HSE06, on the structure from r2SCAN predicts that Gd5Y3O12 (space group I212121, orthorhombic) has a high-frequency relative permittivity of 3.62.
DFT (r2SCAN) predicts that SrCaLaBiO6 (space group Pc, monoclinic) has a high-frequency relative permittivity of 4.16, a lowest optical phonon frequency at Γ of 69 cm⁻¹, an ω_max(Γ) with LO–TO splitting of 618 cm⁻¹ and a mean polar phonon frequency of 140 cm⁻¹.
HSE06, on the structure from r2SCAN+U gives Mn2SiO4 (space group Pnma, orthorhombic) a high-frequency relative permittivity of 3.25.
hybrid DFT (HSE06) gives Mo3Sb2O12 (space group P21/c, monoclinic) a high-frequency relative permittivity of 3.94, a lowest optical phonon frequency at Γ of 29 cm⁻¹ and an ω_max(Γ) with LO–TO splitting of 1038 cm⁻¹.